Simulation summary

Q: What does r²SCAN give for a single interstitial Ba atom in a-Si2N2O (defect charge +2, energetically preferred site of each cell, arithmetic mean over cells) (remark: this method missed its lab check; a learned potential made the glass)?
A: The distance from Ba to its nearest neighbor is 2.59 Å.